First-principles data

Compound  System  Functional  Remark  Result
Al-doped 4H-SiC (P6₃mc, 1.56% of Si sites substituted, 7.6×10²⁰ cm⁻³)  periodic supercell, dopant charge state q = 0, h site next to 4 C, undoped r2SCAN cell parameters, site point group 3m, SOC not included  LAK on r2SCAN geometries  not checked against measurements; another form is close in energy, and other methods may prefer it  shift on doping of the lowest level into which the valence band edge splits -0.356 eV; spectral weight of the lowest level into which the valence band edge splits 8 %; shift on doping of the second-lowest level into which the valence band edge splits 0.070 eV; spectral weight of the second-lowest level into which the valence band edge splits 91 %
bulk GaN (P63mc) in which tellurium occupies 2.78% of the nitrogen positions (impurity density 1.2×10²¹ cm⁻³)  periodic charge-neutral doping, pristine r2SCAN lattice constants, SOC not included  LAK on r2SCAN geometries  not checked against measurements; the valence band edge is ill-defined  shift on doping of the lowest level into which the valence band edge splits -0.232 eV; spectral weight of the lowest level into which the valence band edge splits 45 %; shift on doping of the second-lowest level into which the valence band edge splits 0.289 eV; spectral weight of the second-lowest level into which the valence band edge splits 48 %
In2O3 (Ia-3) with Si on 3.12% of the In sites (9.5×10²⁰ cm⁻³)  periodic array of neutral dopants, site beside 6 O, at the undoped r2SCAN lattice, site symmetry -3, no spin-orbit coupling  TASK on r2SCAN geometries  not checked against measurements; another form is close in energy, and other methods may prefer it  shift on doping of the lowest level into which the valence band edge splits -0.304 eV; spectral weight of the lowest level into which the valence band edge splits 8 %; shift on doping of the second-lowest level into which the valence band edge splits 0.034 eV; spectral weight of the second-lowest level into which the valence band edge splits 82 %
In-substituted SiGe (F-43m, 3.7% In occupancy on the Si site, 8.7×10²⁰ cm⁻³)  ordered alloy, periodically repeated neutral dopants, lattice constants fixed at the undoped r2SCAN values, no SOC  LAK on r2SCAN geometries  not checked against measurements  shift on doping of the lowest level into which the valence band edge splits -0.529 eV; spectral weight of the lowest level into which the valence band edge splits 22 %; shift on doping of the second-lowest level into which the valence band edge splits 0.280 eV; spectral weight of the second-lowest level into which the valence band edge splits 76 %
selenium-doped R3m InGaZnO4 with a dopant concentration of 3.1×10²¹ cm⁻³ (6.25% of the oxygen sites)  crystal with Ga and Zn in separate layers, periodic array of neutral dopants, site beside 1 Ga and 3 Zn, at the undoped r2SCAN lattice, site symmetry 3m, no spin-orbit coupling  r²SCAN  not checked against measurements; another form is close in energy, and other methods may prefer it; the valence band edge is ill-defined  shift on doping of the lowest level into which the valence band edge splits -1.233 eV; spectral weight of the lowest level into which the valence band edge splits 8 %; shift on doping of the second-lowest level into which the valence band edge splits -0.468 eV; spectral weight of the second-lowest level into which the valence band edge splits 20 %; shift on doping of the third-lowest level into which the valence band edge splits 0.676 eV; spectral weight of the third-lowest level into which the valence band edge splits 46 %
Si3Ge (P-4m2) containing 1.5×10²¹ N atoms/cm³ in place of 4.17% of the Si atoms  ordered alloy, periodic array of neutral dopants, site beside 4 Si, at the undoped r2SCAN lattice, site symmetry m, no spin-orbit coupling  LAK on r2SCAN geometries  not checked against measurements; another form is close in energy, and other methods may prefer it  shift on doping of the lowest level into which the valence band edge splits (majority spin) -0.133 eV; spectral weight of the lowest level into which the valence band edge splits (majority spin) 53 %; shift on doping of the second-lowest level into which the valence band edge splits (majority spin) 0.175 eV; spectral weight of the second-lowest level into which the valence band edge splits (majority spin) 29 %
ZnO (P63mc) with Sb on 2.78% of the Zn sites (1.2×10²¹ cm⁻³)  periodic array of neutral dopants, at the undoped r2SCAN lattice, site symmetry 3m, no spin-orbit coupling  r²SCAN  not checked against measurements; another form is close in energy, and other methods may prefer it  shift on doping of the lowest level into which the valence band edge splits -0.466 eV; spectral weight of the lowest level into which the valence band edge splits 7 %; shift on doping of the second-lowest level into which the valence band edge splits 0.041 eV; spectral weight of the second-lowest level into which the valence band edge splits 80 %
Si3Ge (P-4m2) doped with nitrogen to 7.5×10²⁰ cm⁻³ (6.25% of the germanium sites)  ordered alloy, periodic array of neutral dopants, at the undoped r2SCAN lattice, site symmetry m, no spin-orbit coupling  r²SCAN  not checked against measurements; another form is close in energy, and other methods may prefer it  shift on doping of the lowest level into which the valence band edge splits (minority spin) -0.095 eV; spectral weight of the lowest level into which the valence band edge splits (minority spin) 44 %; shift on doping of the second-lowest level into which the valence band edge splits (minority spin) -0.025 eV; spectral weight of the second-lowest level into which the valence band edge splits (minority spin) 34 %